CaRh2O6 (space group P-31m)
functional: r²SCAN
ratio of bulk to shear moduli (K/G): 2.31
longitudinal speed of sound: 5.86 km s⁻¹
shear-wave speed cs: 3.07 km s⁻¹
average elastic wave velocity vm: 3.43 km s⁻¹
Debye temperature (ΘD): 439 K
lower limit of lattice thermal conductivity: 1.2 W/mK

La8Rh5Au (space group I-4)
functional: r²SCAN
remark: metallic, and in good metals electrons carry most of the heat
ratio of bulk to shear moduli (K/G): 3.81
longitudinal speed of sound: 3.14 km s⁻¹
shear-wave speed cs: 1.38 km s⁻¹
average elastic wave velocity vm: 1.56 km s⁻¹
Debye temperature (ΘD): 156 K
lower limit of lattice thermal conductivity: 0.37 W/mK

Y3GeOS (space group P21/m, no. 11)
functional: r²SCAN
remark: metallic, and in good metals electrons carry most of the heat
ratio of bulk to shear moduli (K/G): 1.56
longitudinal speed of sound: 5.30 km s⁻¹
shear-wave speed cs: 3.11 km s⁻¹
average elastic wave velocity vm: 3.45 km s⁻¹
Debye temperature (ΘD): 363 K
lower limit of lattice thermal conductivity: 0.80 W/mK

Ca2NiPdSn4 (space group Amm2, no. 38)
functional: r²SCAN
remark: metallic, and in good metals electrons carry most of the heat
ratio of bulk to shear moduli (K/G): 2.24
longitudinal speed of sound: 3.94 km s⁻¹
shear-wave speed cs: 2.09 km s⁻¹
average elastic wave velocity vm: 2.33 km s⁻¹
Debye temperature (ΘD): 246 K
lower limit of lattice thermal conductivity: 0.57 W/mK

Y6GaAs2Se3 (space group C2/m, no. 12)
functional: r²SCAN
remark: metallic, and in good metals electrons carry most of the heat
ratio of bulk to shear moduli (K/G): 1.56
longitudinal speed of sound: 5.01 km s⁻¹
shear-wave speed cs: 2.95 km s⁻¹
average elastic wave velocity vm: 3.27 km s⁻¹
Debye temperature (ΘD): 334 K
lower limit of lattice thermal conductivity: 0.72 W/mK

Mg2Pd3Al (space group Cmmm)
functional: r²SCAN
remark: metallic, and in good metals electrons carry most of the heat
ratio of bulk to shear moduli (K/G): 3.14
longitudinal speed of sound: 4.84 km s⁻¹
shear-wave speed cs: 2.29 km s⁻¹
average elastic wave velocity vm: 2.58 km s⁻¹
Debye temperature (ΘD): 310 K
lower limit of lattice thermal conductivity: 0.85 W/mK

monoclinic sodium metathioantimonite
functional: r²SCAN
ratio of bulk to shear moduli (K/G): 1.66
longitudinal speed of sound: 3.66 km s⁻¹
shear-wave speed cs: 2.12 km s⁻¹
average elastic wave velocity vm: 2.35 km s⁻¹
Debye temperature (ΘD): 241 K
lower limit of lattice thermal conductivity: 0.52 W/mK

zinc monoxide (ZnO) (space group P63mc, no. 186)
functional: r²SCAN
ratio of bulk to shear moduli (K/G): 3.63
longitudinal speed of sound: 5.99 km s⁻¹
shear-wave speed cs: 2.69 km s⁻¹
average elastic wave velocity vm: 3.03 km s⁻¹
Debye temperature (ΘD): 397 K
lower limit of lattice thermal conductivity: 1.2 W/mK
expt.: ZnO (hexagonal, point group 6mm, P63mc): longitudinal speed of sound 6400 m/s (single crystal, extensional mode); ZnO (wurtzite, P63mc): transverse speed of sound 2945 m/s, Debye temperature 416 K (calorimetric, low-temperature limit)

TaNb15 (space group Cmmm, no. 65)
functional: r²SCAN
remark: metallic, and in good metals electrons carry most of the heat
ratio of bulk to shear moduli (K/G): 6.80
longitudinal speed of sound: 4.83 km s⁻¹
shear-wave speed cs: 1.69 km s⁻¹
average elastic wave velocity vm: 1.92 km s⁻¹
Debye temperature (ΘD): 218 K
lower limit of lattice thermal conductivity: 0.66 W/mK

Sr5In9 (space group R-3m, no. 166)
functional: r²SCAN
remark: metallic, and in good metals electrons carry most of the heat
ratio of bulk to shear moduli (K/G): 1.77
longitudinal speed of sound: 3.39 km s⁻¹
shear-wave speed cs: 1.92 km s⁻¹
average elastic wave velocity vm: 2.14 km s⁻¹
Debye temperature (ΘD): 204 K
lower limit of lattice thermal conductivity: 0.41 W/mK

Sr2RhN (space group P4/mmm, no. 123)
functional: r²SCAN+rVV10
remark: metallic, and in good metals electrons carry most of the heat
ratio of bulk to shear moduli (K/G): 2.26
longitudinal speed of sound: 4.68 km s⁻¹
shear-wave speed cs: 2.47 km s⁻¹
average elastic wave velocity vm: 2.76 km s⁻¹
Debye temperature (ΘD): 275 K
lower limit of lattice thermal conductivity: 0.60 W/mK

Ba4Pd2CuZn (space group P-6m2, no. 187)
functional: r²SCAN+rVV10
remark: metallic, and in good metals electrons carry most of the heat
ratio of bulk to shear moduli (K/G): 2.65
longitudinal speed of sound: 2.38 km s⁻¹
shear-wave speed cs: 1.19 km s⁻¹
average elastic wave velocity vm: 1.34 km s⁻¹
Debye temperature (ΘD): 120 K
lower limit of lattice thermal conductivity: 0.24 W/mK

Ag2Ga2Sn (space group C2/m, no. 12)
functional: r²SCAN
remark: metallic, and in good metals electrons carry most of the heat
ratio of bulk to shear moduli (K/G): 4.13
longitudinal speed of sound: 3.29 km s⁻¹
shear-wave speed cs: 1.41 km s⁻¹
average elastic wave velocity vm: 1.59 km s⁻¹
Debye temperature (ΘD): 176 K
lower limit of lattice thermal conductivity: 0.47 W/mK

BaCu9Si4 (space group I4/mcm, no. 140)
functional: r²SCAN
remark: metallic, and in good metals electrons carry most of the heat
ratio of bulk to shear moduli (K/G): 1.70
longitudinal speed of sound: 5.74 km s⁻¹
shear-wave speed cs: 3.30 km s⁻¹
average elastic wave velocity vm: 3.66 km s⁻¹
Debye temperature (ΘD): 454 K
lower limit of lattice thermal conductivity: 1.2 W/mK

Fe2CoIr9 (space group P4/mmm, no. 123)
functional: r²SCAN
remark: metallic, and in good metals electrons carry most of the heat
ratio of bulk to shear moduli (K/G): 1.77
longitudinal speed of sound: 5.32 km s⁻¹
shear-wave speed cs: 3.02 km s⁻¹
average elastic wave velocity vm: 3.36 km s⁻¹
Debye temperature (ΘD): 418 K
lower limit of lattice thermal conductivity: 1.1 W/mK

Zr5AlPb3 (space group P63/mcm, no. 193)
functional: r²SCAN
remark: metallic, and in good metals electrons carry most of the heat
ratio of bulk to shear moduli (K/G): 1.59
longitudinal speed of sound: 4.61 km s⁻¹
shear-wave speed cs: 2.69 km s⁻¹
average elastic wave velocity vm: 2.99 km s⁻¹
Debye temperature (ΘD): 316 K
lower limit of lattice thermal conductivity: 0.70 W/mK

C7H12O10PbS (space group P-1, no. 2)
functional: r²SCAN+rVV10
ratio of bulk to shear moduli (K/G): 2.78
longitudinal speed of sound: 4.11 km s⁻¹
shear-wave speed cs: 2.03 km s⁻¹
average elastic wave velocity vm: 2.28 km s⁻¹
Debye temperature (ΘD): 320 K
lower limit of lattice thermal conductivity: 1.0 W/mK

Ti2RhPd (space group P4/mmm)
functional: r²SCAN
remark: metallic, and in good metals electrons carry most of the heat
ratio of bulk to shear moduli (K/G): 2.82
longitudinal speed of sound: 5.64 km s⁻¹
shear-wave speed cs: 2.77 km s⁻¹
average elastic wave velocity vm: 3.11 km s⁻¹
Debye temperature (ΘD): 374 K
lower limit of lattice thermal conductivity: 1.0 W/mK

C7H14O2Cl2 (space group P1)
functional: r²SCAN+rVV10
ratio of bulk to shear moduli (K/G): 2.35
longitudinal speed of sound: 4.00 km s⁻¹
shear-wave speed cs: 2.09 km s⁻¹
average elastic wave velocity vm: 2.34 km s⁻¹
Debye temperature (ΘD): 330 K
lower limit of lattice thermal conductivity: 1.0 W/mK

VRhIrPt (space group Pmmm, no. 47)
functional: r²SCAN
remark: metallic, and in good metals electrons carry most of the heat
ratio of bulk to shear moduli (K/G): 1.64
longitudinal speed of sound: 5.71 km s⁻¹
shear-wave speed cs: 3.31 km s⁻¹
average elastic wave velocity vm: 3.67 km s⁻¹
Debye temperature (ΘD): 454 K
lower limit of lattice thermal conductivity: 1.2 W/mK

Pd6Cu5Zn (space group Cmmm, no. 65)
functional: r²SCAN
remark: metallic, and in good metals electrons carry most of the heat
ratio of bulk to shear moduli (K/G): 3.06
longitudinal speed of sound: 4.82 km s⁻¹
shear-wave speed cs: 2.30 km s⁻¹
average elastic wave velocity vm: 2.59 km s⁻¹
Debye temperature (ΘD): 325 K
lower limit of lattice thermal conductivity: 0.93 W/mK

petedunnite (CaZnSi2O6) (space group C2/c)
functional: r²SCAN
ratio of bulk to shear moduli (K/G): 1.90
longitudinal speed of sound: 7.21 km s⁻¹
shear-wave speed cs: 4.01 km s⁻¹
average elastic wave velocity vm: 4.46 km s⁻¹
Debye temperature (ΘD): 596 K
lower limit of lattice thermal conductivity: 1.7 W/mK

C7H7LiO4 (space group P21/c, no. 14)
functional: r²SCAN+rVV10
ratio of bulk to shear moduli (K/G): 3.46
longitudinal speed of sound: 3.81 km s⁻¹
shear-wave speed cs: 1.74 km s⁻¹
average elastic wave velocity vm: 1.96 km s⁻¹
Debye temperature (ΘD): 276 K
lower limit of lattice thermal conductivity: 0.91 W/mK

lutetium dititanate (Lu2Ti2O7) (space group C2/m, no. 12)
functional: r²SCAN
ratio of bulk to shear moduli (K/G): 3.11
longitudinal speed of sound: 5.77 km s⁻¹
shear-wave speed cs: 2.74 km s⁻¹
average elastic wave velocity vm: 3.08 km s⁻¹
Debye temperature (ΘD): 379 K
lower limit of lattice thermal conductivity: 1.1 W/mK